Computed values

An O atom (bonded to 2 In and 1 Ga at 1.80 to 2.20 Å) in InGaZnO4 (amorphous, low density, 5.24 g/cm³) (defect-free, quenched sample 7) was studied in HSE06 on r²SCAN geometries (remark: such values missed their lab check; a learned potential made the glass), where its ¹⁷O C_Q equals 4.80 MHz.